{"formula": "monoclinic Rb2Pb2Te3", "sg": "C2/c, #15", "case": "V(Te)^0 defect, in the tellurium-rich limit", "xc": "r²SCAN+rVV10", "defect formation energy [eV]": 2.33}
{"formula": "hexagonal YWN2", "sg": "P63/mmc, #194", "case": "V(W)^0 defect, in the tungsten-rich limit", "xc": "r2SCAN", "defect formation energy [eV]": 0.98}
{"formula": "delafossite CuRhO2", "sg": "R-3m, #166", "case": "V(O)^0 defect, in the oxygen-rich limit", "xc": "r2SCAN", "defect formation energy [eV]": 3.21}
{"formula": "tetragonal Mg2VO4", "sg": "I41/amd, #141", "case": "v(V)^0 defect, in the vanadium-rich limit", "xc": "r²SCAN+U", "defect formation energy [eV]": 6.91}